According to r²SCAN+rVV10, the reaction H(surface) + 1/2 F2(g) → F(surface) + 1/2 H2(g) on 4H-SiC(000-1) (top C atoms each bonded to one H) after replacing 1.0 H/nm² with F (0.98 nm² slab cell) (remark: this method missed its lab check on metals; on the hexagonally stacked one of this polytype's two terraces) has a coverage-averaged reaction energy, 0 → this coverage of -1.43 eV.
At the hybrid DFT (HSE06) level, H_i near the a-La2O3/a-SiO2 interface (site in a-La2O3 at 1.8 Å from interface no. 2, bound to 1 O in the +1 state and to 3 La in the -1 state) (remark: one site in one model; includes a wider rearrangement of the stack; not converged with the cell's size; this method missed its lab check) shows a thermodynamic transition level ε(+1/-1) relative to the valence band maximum of amorphous La2O3 of 2.95 eV, an E_CBM(a-La2O3) − ε(+1/-1) of 1.78 eV, a thermodynamic transition level ε(+1/-1) relative to the valence band maximum of amorphous SiO2 of 5.08 eV and an E_CBM(a-SiO2) − ε(+1/-1) of 2.39 eV.
According to DFT (r2SCAN), paired Ti and Si vacancies in TiSi in Pnma (remark: not checked against measurements; uses lower magnetic states in which it wasn't relaxed; the path runs obliquely to this direction) has a saddle-point volume minus initial-state volume for a jump along c of 1.2 Å³, a Vineyard prefactor of the jump rate, c-axis hop of 25 THz and a modulus of the saddle-point imaginary phonon frequency for c-axis migration of 3.0 THz.
At the DFT (r2SCAN) level, interstitial Pt in Ta2AlC in P63/mmc (remark: not checked against measurements) shows a dissolution energy of Pt, referenced to bulk Pt of -0.22 eV.
According to r²SCAN+rVV10//rev-vdW-DF2, SiH3Cl adsorbed on Ni/Si-terminated NiSi(111) precovered with 1.9 Me-amd per nm² (1.54 nm² cell, Me-amd: N,N'-dimethylacetamidinate) (remark: the same calculation in rev-vdW-DF2 missed its lab check on clean surfaces; an adsorbed state may be short-lived; the search may have missed a lower arrangement of the layer) has a surface binding energy of the adsorbate, Eb (negative if bound) of -0.44 eV.
According to TASK on r²SCAN+rVV10 geometries, FE Hf0.5Zr0.5O2(111) (Pca2_1) between (111)-oriented rhodium plates with no voltage across them (6 cation planes thick, ordered alloy, fcc Rh strained to fit the film, abrupt single-domain model, polarization counted from cubic fluorite, with 1/2 F added for each outermost cation at its top interface, polarized away from the top interface) (remark: not checked against measurements) has an out-of-plane electric field in the film (negative when opposite to the polarization) of 0.9 MV/cm.
According to PBE0-D3(BJ)/SMD//B3LYP-D4, the aqueous cleavage of the V-O bond of VO(OH)2-OVO(OH)2 (a cluster model of V2O5) by F⁻ (3 further explicit waters, etchant at 1 mol/L, a path on which the metal first binds the new group) (remark: this method missed its lab check; the vibrations don't confirm a saddle; includes the metal's uptake of water; the metal may hold too few waters; forms with a further bridge, which can be much lower, were left out) has a free energy of the second transition state (V–O bond breaking) relative to the isolated reactants at 25 °C of 26.9 kJ mol⁻¹.
According to DFT (r2SCAN), interstitial C in ZrB2 in P6/mmm (most favorable C site, 2-fold coordinated by B, μ_C = μ(diamond)) (remark: not checked against measurements) has an energy of solution ΔE_sol (ZPE not included) of 4.49 eV.
According to HSE06-D3(BJ)//r²SCAN+rVV10, the ligand transfer O* + Hacac → O-H* + acac*, which hands acac to a top La atom (originally bonded to 6 O) on bare hexagonal La2O3(0001) (1.20 nm² cell) (remark: not checked against measurements) has an E_ads of the reactant prior to reaction (more negative = stronger binding) of -1.20 eV and an energy change from the separated reactants to the product of -2.05 eV.
According to r²SCAN molecular dynamics, the recoil ejection of F from the surface of hydroxylated monoclinic HfO2(001), with 7.6 bridging OH per nm², then modified (OH replaced by F: 0.9 per nm²) (PKA: F with 2 F–Hf bonds to the surface, depth from topmost atom: 0.60 Å, E_PKA = 9.518 eV, direction: outward normal, cell: 1.06 nm², temperature: 0 K, one trajectory) (remark: the fragment may still share charge with the slab where its flight was stopped) has an E⊥(F) at t = 5.58 fs of 8.56 eV, an E⊥(F) at t = 11.61 fs of 7.00 eV, an E⊥(F) at t = 17.13 fs of 5.88 eV, an E⊥(F) at t = 24.39 fs of 4.87 eV, an E⊥(F) at t = 32.31 fs of 4.16 eV and an E⊥(F) at t = 39.35 fs of 3.72 eV.
According to HSE06 ΔSCF on r²SCAN+rVV10 geometries, an F atom (bonded to Si of the surface; one of 2 alike) of reacted F2 (split into 2 × F (on Si)) on clean p(2×2)-reconstructed Si0.5Ge0.5(100) surface with asymmetric dimers (θ = 0.82 nm⁻²) (remark: not checked against measurements; one random arrangement of the alloy; other products may be lower) has a F 1s binding energy shift relative to F bonded to F in gas-phase F2 of -6.80 eV.
According to RPBE//rev-vdW-DF2, the reaction Pt(CH3)2(CO)2* → Pt(CH2)(CH3)(CO)2* + H* on Si-terminated PtSi(011) (axes b < a < c) precovered with 5.7 I per nm² (1.58 nm² cell) (remark: the surface itself rearranges; it binds differently on the clean surface) has a ΔETS relative to the clean surface (gas-phase reference for both) of 3.32 eV.
According to RPBE//r²SCAN+rVV10, the reaction In(dmae)* + 2 F* → In vacancy + InF2(dmae)(g) (dmae = 2-dimethylaminoethoxide) at a top In atom (originally bonded to 3 O and 3 F) on surface-fluorinated bixbyite In2O3(111) (F coverage: 3.4 atoms/nm²) (1.78 nm² slab cell) (remark: not checked against measurements) has a desorption energy (E_des) of the etch product of 2.94 eV.
According to PW6B95-D3(BJ)//ωB97X-D3(BJ), the homogeneous gas reaction AlH(CH3)2 + F → AlH(CH2)(CH3) + HF (abstraction by F) (remark: the same calculation in ωB97M-V missed its lab check on activation energies; the saddle lies below the separated products) has an activation enthalpy at 298 K relative to the separated reactants on the doublet surface of -186.0 kJ mol⁻¹.
According to RPBE//r²SCAN+rVV10, a neutral S atom on Si's site in clean Si(001)-2×1 at an in-plane strain of −3.0% (in-plane supercell area 2.22 nm²) (remark: r2SCAN+rVV10 missed its lab check; may include the trapping of the dopant's carrier) has a segregation energy from layer 9 to the surface layer, negative if favorable of -2.92 eV, a segregation energy from the ninth to the second atomic layer, negative if favourable of -1.03 eV, a segregation energy from layer 9 to layer 3 (between dimer rows), negative if favorable of -0.14 eV and an E_seg(9→4), inter-row site, negative = favourable of -0.24 eV.
At the r²SCAN on HSE06 geometries level, Sn on Ga's site next to a vacancy of N in wurtzite GaN in P63mc (charge +1, spin 1/2, about C1 symmetry, nucleus: Ga with 3 N at 1.90 to 1.93 Å, 3.24 Å from the atom with the most spin) (remark: the isotropic part lacks core polarization; in a test radical the isotropic part was over 25% off the all-electron value) shows an A_iso(⁶⁹Ga) of 431 MHz and a ⁶⁹Ga anisotropic hyperfine parameter b (A∥ = a + 2b) of 29.2 MHz.